- MgZr3Pt2PdAl2 (Amm2), (010) surface, 12.4 Å film: r2SCAN surface energy 2.1 J/m²